DFT results

Au in #225, cleavage fracture on (100) planes, fracture between adjacent planes of atoms initially 2.06 Å apart by r2SCAN → traction (at a rigid opening of 0.15 Å) 8.49 GPa, traction (at a rigid opening of 0.3 Å) 12.9 GPa, traction (at a rigid opening of 0.45 Å) 14.5 GPa, traction (at a rigid opening of 0.53 Å) 14.7 GPa, traction (at a rigid opening of 0.6 Å) 14.6 GPa, traction (at a rigid opening of 0.8 Å) 13.3 GPa
Cu in #225, brittle cleavage on a (111) plane containing an interstitial hydrogen layer, 2 H per primitive in-plane unit cell (planar density 36.17 × 10¹⁴ cm⁻²), electrically neutral cell, fracture plane between layers originally 2.06 Å apart by r2SCAN (remark: the guests by themselves already part the crystal) → traction (at a rigid opening of 0.25 Å) 0.29 GPa, traction (at a rigid opening of 0.45 Å) 0.70 GPa, traction (at a rigid opening of 0.65 Å) 0.83 GPa, traction (at a rigid opening of 0.9 Å) 0.91 GPa, traction (at a rigid opening of 1.4 Å) 0.51 GPa, traction (at a rigid opening of 2.2 Å) 0.20 GPa
Si in #227, cleavage fracture on (100) planes, fracture between adjacent planes of atoms initially 1.36 Å apart by r2SCAN → traction (at a rigid opening of 0.15 Å) 13.5 GPa, traction (at a rigid opening of 0.3 Å) 24.2 GPa, traction (at a rigid opening of 0.45 Å) 31.7 GPa, traction (at a rigid opening of 0.6 Å) 34.0 GPa, traction (at a rigid opening of 0.8 Å) 31.2 GPa, traction (at a rigid opening of 1.05 Å) 26.8 GPa
TiSi2 in #70, cleavage fracture on (101) planes, C54 phase, b < a < c, cleaved at the 1.03 Å interlayer spacing, both surfaces Si-terminated by r2SCAN → traction (at a rigid opening of 1.4 Å) 16.9 GPa, traction (at a rigid opening of 1.9 Å) 5.37 GPa, traction (at a rigid opening of 2.6 Å) 1.56 GPa, traction (at a rigid opening of 3.6 Å) 0.49 GPa
Ge in #227, brittle cleavage on a (111) plane containing an interstitial hydrogen layer, hydrogen sheet concentration 3.58/nm², equivalent to 1 in every 2 primitive planar cells, neutral supercell, split at an interlayer distance of 2.46 Å by r2SCAN → traction (at a rigid opening of 0.25 Å) 8.26 GPa, traction (at a rigid opening of 0.45 Å) 9.28 GPa, traction (at a rigid opening of 0.65 Å) 8.73 GPa, traction (at a rigid opening of 0.9 Å) 7.59 GPa, traction (at a rigid opening of 1.4 Å) 4.46 GPa, traction (at a rigid opening of 2.2 Å) 1.03 GPa
TiN in #225, cleavage fracture on (110) planes, interlayer spacing 1.50 Å at the cut, mixed Ti/N termination on both faces by r2SCAN (remark: r2SCAN probably overstates the clean faces' magnetism) → traction (at a rigid opening of 1.05 Å) 34.4 GPa, traction (at a rigid opening of 1.4 Å) 22.9 GPa, traction (at a rigid opening of 1.9 Å) 10.5 GPa, traction (at a rigid opening of 2.6 Å) 4.15 GPa, traction (at a rigid opening of 3.6 Å) 1.25 GPa
CaF2 in #225, cleavage fracture on (211) planes, C1 (fluorite) structure, split between adjacent atomic planes spaced 1.11 Å, Ca and F in the top layer of each half by r2SCAN → traction (at a rigid opening of 1.4 Å) 10.1 GPa, traction (at a rigid opening of 1.9 Å) 6.66 GPa, traction (at a rigid opening of 2.6 Å) 3.52 GPa, traction (at a rigid opening of 3.6 Å) 1.43 GPa
Co in #194, cleavage fracture on a (0001) plane decorated with Cu_Co substitutional defects, copper sheet concentration 4.78/nm², equivalent to 1 in every 4 primitive planar cells, neutral supercell, split at an interlayer distance of 1.98 Å by PBEsol → traction (at a rigid opening of 2.2 Å) 5.49 GPa
NbC in #225, cleavage fracture on (211) planes, a cut that shares one atomic plane's atoms between the two sides, with C outermost on one side and Nb on the other by r2SCAN (remark: r2SCAN probably overstates the clean faces' magnetism; this cut was chosen for its relaxed work, and a flat one may break fewer bonds) → traction (at a rigid opening of 1.4 Å) 31.2 GPa, traction (at a rigid opening of 1.9 Å) 17.0 GPa, traction (at a rigid opening of 2.6 Å) 7.14 GPa, traction (at a rigid opening of 3.6 Å) 1.86 GPa
Al in #225, cleavage fracture on a (111) plane decorated with Cd_Al substitutional defects, cadmium sheet concentration 3.63/nm², equivalent to 1 in every 4 primitive planar cells, neutral supercell, split at an interlayer distance of 2.30 Å by r2SCAN → traction (at a rigid opening of 0.25 Å) 9.15 GPa, traction (at a rigid opening of 0.45 Å) 11.1 GPa, traction (at a rigid opening of 0.65 Å) 10.5 GPa, traction (at a rigid opening of 0.9 Å) 8.52 GPa, traction (at a rigid opening of 1.4 Å) 5.00 GPa, traction (at a rigid opening of 2.2 Å) 2.20 GPa
Fe in #229, cleavage fracture on a (110) plane decorated with Sn_Fe substitutional defects, tin sheet concentration 4.55/nm², equivalent to 1 in every 4 primitive planar cells, neutral supercell, split at an interlayer distance of 1.97 Å by PBEsol → traction (at a rigid opening of 2.2 Å) 5.60 GPa
ZnO in #186, cleavage fracture on (10-10) planes, wurtzite phase, interplanar distance 1.87 Å at the cut, each surface terminated by Zn and O by r2SCAN → traction (at a rigid opening of 0.15 Å) 16.3 GPa, traction (at a rigid opening of 0.3 Å) 22.3 GPa, traction (at a rigid opening of 0.45 Å) 23.3 GPa, traction (at a rigid opening of 0.6 Å) 21.9 GPa, traction (at a rigid opening of 0.8 Å) 18.6 GPa, traction (at a rigid opening of 1.05 Å) 13.7 GPa